Computed values

Within rev-vdW-DF2, Cu(CF3C(O)CC(CF3)O)(vtms) adsorbed on Al/Cu-terminated η2-CuAl(001) (axes b < c < a) (vtms: vinyltrimethylsilane, SiC5H12) is found to have a longest C-Si bond length in the adsorbate of 1.91 Å, a copper–oxygen bond length in the adsorbate of 2.10 Å, a longest O-C bond length in the adsorbate of 1.31 Å and a longest C-F bond length in the adsorbate of 1.36 Å.